Simulation summary

| crystal | case | method | d$_{avg}$ of the bonds involved in the stretching mode [Å] |
|---|---|---|---|
| α-cristobalite SiO$_{2}$(101) surface with 4.9 single silanol groups per nm² | band of the Sn-O stretch of OH bonded to Sn (the higher in wavenumber of 2 such; one mode per cell) at the reacting site before the step Sn-O-H* + HfCl4 → Sn-O-HfCl3* + HCl (earlier: SnCl4 binds at O-H and loses Cl as HCl, then H2O replaces the grafted group's Cl with OH, releasing HCl (three times)), slab model with a cell area of 1.6 nm² | DFT (PBEsol) | 1.965 |